DFT results

DFT (r2SCAN) predicts that Cd₅S₃Se₂ in Cm has a lattice constant a of 7.327 Å, a cell length b of 4.230 Å and a c lattice constant of 17.46 Å. r²SCAN+rVV10 gives MoSe₄Zr in P6̄m2 a lattice constant a of 3.499 Å and a c lattice constant of 13.00 Å. r²SCAN+D3(BJ) predicts that Hf₂S₃Se₅Sn₂ in Pm has a lattice constant a of 6.527 Å, a cell length b of 3.724 Å, a c lattice constant of 12.26 Å, a D_calc of 6.049 g/cm³, a mean nearest-neighbour (NN) spacing of 2.593 Å and a β angle of the conventional unit cell of 91.09 degrees. DFT (r2SCAN) gives W2MoN3 in P-6m2 a lattice constant a of 2.863 Å and a c lattice constant of 8.655 Å. DFT-PBEsol predicts that Hf₂P₂S in P3̄m1 has a lattice constant a of 3.749 Å, a c lattice constant of 7.234 Å, a D_calc of 8.506 g/cm³, a mean nearest-neighbour (NN) spacing of 2.570 Å and a separation of the closest pair of atoms of 2.534 Å. DFT-PBE predicts that Te substituting for As in Al4P3As in R3m (1 in 4) has a lattice constant a of 3.945 Å, a c lattice constant of 38.69 Å, a mean distance between the dopant and its 4 nearest neighbours of 2.685 Å and a relative change in volume per atom of 1.049 %. DFT-PBE predicts that F₂HIn in P4/mmm has a lattice constant a of 4.254 Å and a c lattice constant of 3.709 Å. DFT-PBE gives WC-type MoP a lattice constant a of 3.243 Å, a c lattice constant of 3.196 Å, a D_calc of 7.240 g/cm³, a mean nearest-neighbour (NN) spacing of 2.461 Å and a separation of the closest pair of atoms of 2.461 Å. In experiments on it, a = 3.23, c = 3.207 Å (WC type, hexagonal) and the density is 7.34 g/cm³ (hexagonal, 298 K). DFT-PBEsol gives AlAs₂B in I2₁2₁2₁ a lattice constant a of 5.247 Å, a cell length b of 5.368 Å and a c lattice constant of 20.29 Å. DFT-PBEsol gives sulfur substituting for nitrogen in wurtzite InN in P6₃mc (S doping level: 4.17%) a lattice constant a of 3.562 Å, a c lattice constant of 5.767 Å, a mean distance between the dopant and its 4 nearest neighbours of 2.501 Å and a relative change in volume per atom of 2.377 %. DFT-PBEsol gives phosphorus substituting for carbon (site 3 of 4) in C₄Ge₇Sn in P3m1 (P doping level: 25%) a lattice constant a of 3.652 Å, a c lattice constant of 18.26 Å, a mean distance between the dopant and its 4 nearest neighbours of 2.391 Å and a relative change in volume per atom of 11.05 %. DFT-PBE gives FeLi₃N₂ in C2/c a lattice constant a of 6.686 Å, a cell length b of 9.508 Å and a c lattice constant of 4.657 Å.